First-principles data

Compound	Symmetry	Functional	Result	experimental value
NaTaO3	R-3	HSE06 hybrid DFT	calculated direct gap E$_g$^dir 6.39 eV	NaTaO3 (orthorhombic perovskite, Pnma): band gap 4.0 eV
NbPt$_8$Ti	Amm2, #38	r2SCAN meta-GGA	ΔH$_f$ -0.68 eV per atom	-